| Crystal | Space group | Theory | Formation energy from the elements [eV/atom] |
|---|---|---|---|
| InNiMg<sub>4</sub> | Immm, No. 71 | r²SCAN | -0.13 |